DFT results

| Compound | Symmetry | Case | Method | Remark | Luminescence band width at 0 K for capture of an electron by the defect with charge 0 [eV] |
|---|---|---|---|---|---|
| monoclinic HfO2 | P2_1/c | point defect N(O), O site with 3 Hf ligands, mean bond length 2.08 Å, net spin moment 1 μB when the charge is 0 and 0 μB when it is -1, metastable geometry at charge -1 | r2SCAN meta-GGA | one charge is never the lowest (negative U); such values missed their lab check | 0.51 |